[BEEF-vdW] tetragonal Rh4Ni (I4/m), neutral Ni-on-Rh antisite defect (Ni_Rh), supercell of 30 atoms: D(E) averaged from about 0.4 eV below to about 0.4 eV above E_F = 1.613 states/eV per atom
[PBEsol] tetragonal MnFe2Pt2Ni5 (P4/mmm), Cu on the Ni site (Cu_Ni) (next to 4 Fe, 4 Ni and 4 Pt), 10% Cu doping: D(E) averaged from about 0.4 eV below to about 0.4 eV above E_F = 1.219 states/eV per atom, spin polarisation near the Fermi level = -21.76 %, net magnetic moment of the simulation cell (spin only) = 22.91 Bohr magnetons, largest local spin magnetic moment μ_spin = 3.131 Bohr magnetons
[HSE06] orthorhombic CdCl2 (Fdd2) (remark: doubtful: it relaxed to a cell whose proportions differ from the given one's by over 8%): harmonic mean of the directional hole effective masses = 1.705 m_e
[LDA] orthorhombic Mg8Pt2Bi3 (Cmmm), neutral Pt vacancy (V_Pt), vs. pure elements, 26 atoms/cell (remark: doubtful: it includes the strain energy of another functional's geometry): energy of formation = 2.91 eV